| Formula | Space group | Case | Theory | Remark | Pressure coefficient of the (0/-1) charge transition level with respect to the valence band edge [meV/GPa] | d[E_C − ε(0/-1)]/dP [meV/GPa] |
|---|---|---|---|---|---|---|
| alpha-quartz silicon dioxide | P3_221 | oxygen monovacancy next to a phosphorus substitutional on silicon (VO–PSi), ground-state configuration in each charge state | DFT-HSE06 | depends on the cell's size; not checked against measurements | -31 | 136 |